Simulation summary

Rb<sub>2</sub>PtC<sub>2</sub> (P-3m1) | DFT-LDA | E<sub>form</sub>: 0.0 eV/atom